ZrSi3C4 (space group P3m1) by GFN1-xTB (tight binding) -> directional harmonic mean hole mass ⟨1/mh*⟩⁻¹ 1.311 m₀, second-order elastic constant C11 318.6 GPa, second-order elastic constant C12 103.0 GPa, second-order elastic constant C13 83.33 GPa, second-order elastic constant C33 309.4 GPa
AlGa2BN4 (space group Pm) by MS2 (remark: doubtful) -> directional harmonic mean hole mass ⟨1/mh*⟩⁻¹ 0.842 m₀
Al3InN4 (space group Pm-3m), -3% uniaxial strain along [110] by SCAN (remark: doubtful) -> directional harmonic mean hole mass ⟨1/mh*⟩⁻¹ 0.412 m₀
InScYN3 (space group C2/m) by r²SCAN -> directional harmonic mean hole mass ⟨1/mh*⟩⁻¹ 0.533 m₀
Hf2ScNaO6 (space group I-42m), under an applied pressure of 4 GPa by GGA-PBE -> directional harmonic mean hole mass ⟨1/mh*⟩⁻¹ 1.232 m₀
W2S3Te (space group P3m1), -0.5% uniaxial strain along [1-100] by rev-vdW-DF2 -> directional harmonic mean hole mass ⟨1/mh*⟩⁻¹ 0.896 m₀, energy relative to the unstrained structure 0.349 meV per atom, uniaxial stress (+ tensile, − compressive) -1.040 GPa
indium trifluoride (space group R-3c) by PBEsol+D3(BJ) (remark: doubtful) -> directional harmonic mean hole mass ⟨1/mh*⟩⁻¹ 3.026 m₀
In2TeSe (space group Cm), -2.4% equibiaxial strain in (001) by PBE+D3(BJ) (remark: doubtful) -> directional harmonic mean hole mass ⟨1/mh*⟩⁻¹ 0.186 m₀
cotunnite-type strontium dihydride (space group Pnma), -3.6% equibiaxial strain in (001) by TPSS (remark: doubtful) -> directional harmonic mean hole mass ⟨1/mh*⟩⁻¹ 2.698 m₀
cubic double perovskite TaBiBa2O6 by r²SCAN -> directional harmonic mean hole mass ⟨1/mh*⟩⁻¹ 0.359 m₀
Zr5PbBa4O15 (space group Cmmm) by r²SCAN+rVV10 (remark: doubtful) -> directional harmonic mean hole mass ⟨1/mh*⟩⁻¹ 1.361 m₀
TiHfSr2O6 (space group Pmm2), -3% equibiaxial strain in (001) by GGA-PBEsol (remark: doubtful) -> directional harmonic mean hole mass ⟨1/mh*⟩⁻¹ 1.379 m₀
AlSc2N3 (space group Immm), +3% equibiaxial strain in (001) by GGA-PBEsol -> directional harmonic mean hole mass ⟨1/mh*⟩⁻¹ 0.426 m₀, energy relative to the unstrained structure 27.39 meV per atom, average in-plane stress (tensile positive) 13.78 GPa
Ge5Si3 (space group R3m), uniaxially strained by +1.5% along [0001] by DFT-LDA -> directional harmonic mean hole mass ⟨1/mh*⟩⁻¹ 0.102 m₀, energy relative to the unstrained structure 2.373 meV per atom, uniaxial stress (+ tensile, − compressive) 2.323 GPa
potassium hexabromoselenate(IV) (space group Fm-3m) by rSCAN (remark: doubtful) -> directional harmonic mean hole mass ⟨1/mh*⟩⁻¹ 1.069 m₀
Sn3SSe5 (space group R3), -0.75% biaxial strain in the (0001) plane by LAK -> directional harmonic mean hole mass ⟨1/mh*⟩⁻¹ 0.649 m₀
GaIn3O6 (space group R32), +2.25% equibiaxial strain in (10-10) by PBE+D3(BJ) (remark: doubtful) -> directional harmonic mean hole mass ⟨1/mh*⟩⁻¹ 1.484 m₀
AuBS2 (space group I-42d) by rSCAN -> directional harmonic mean hole mass ⟨1/mh*⟩⁻¹ 0.677 m₀
chalcopyrite CuBS2 by GGA-PBE -> directional harmonic mean hole mass ⟨1/mh*⟩⁻¹ 0.693 m₀
silicon(IV) oxide (space group P6_222), uniaxially strained by +1% along [0001] by PBE+D3 (remark: doubtful) -> directional harmonic mean hole mass ⟨1/mh*⟩⁻¹ 2.531 m₀
GaBN2 (space group P-62m), at 2 GPa by r²SCAN+rVV10 -> directional harmonic mean hole mass ⟨1/mh*⟩⁻¹ 1.153 m₀
titanium disulphide (space group I-42d), under an applied pressure of 1.5 GPa by GGA-PBEsol (remark: doubtful) -> directional harmonic mean hole mass ⟨1/mh*⟩⁻¹ 1.834 m₀
MoCu2Na2O6 (space group C2) by GGA-PBEsol (remark: doubtful) -> directional harmonic mean hole mass ⟨1/mh*⟩⁻¹ 4.178 m₀
HgC2Se2 (space group Pc) by PBEsol+D3(BJ) -> directional harmonic mean hole mass ⟨1/mh*⟩⁻¹ 0.995 m₀
magnesium titanium trioxide (space group R3m) by PBEsol+U -> directional harmonic mean hole mass ⟨1/mh*⟩⁻¹ 1.458 m₀
zirconium(IV) oxide (space group P4_2/nmc) by GGA-PBE (remark: doubtful) -> directional harmonic mean hole mass ⟨1/mh*⟩⁻¹ 1.597 m₀
zinc metasilicate (space group Cm) by GGA-PBE (remark: doubtful) -> directional harmonic mean hole mass ⟨1/mh*⟩⁻¹ 1.446 m₀
CdMgGa4O8 (space group F-43m), -1% biaxial strain in the (001) plane by GGA-PBEsol (remark: doubtful) -> directional harmonic mean hole mass ⟨1/mh*⟩⁻¹ 1.059 m₀
CdHgI4 (space group P-4m2) by PBE+D3 -> directional harmonic mean hole mass ⟨1/mh*⟩⁻¹ 0.624 m₀
Sn3Ge3N8 (space group Pm), +2.25% equibiaxial strain in (001) by BLYP (remark: doubtful) -> directional harmonic mean hole mass ⟨1/mh*⟩⁻¹ 5.600 m₀
10H-zinc monosulfide by DFT-LDA -> directional harmonic mean hole mass ⟨1/mh*⟩⁻¹ 0.392 m₀; vs expt.: ZnS (wurtzite, P63mc): hole mass 0.6 m_e
lead zirconate titanate 50/50 (space group P4/mmm) by GGA-PBE -> directional harmonic mean hole mass ⟨1/mh*⟩⁻¹ 0.465 m₀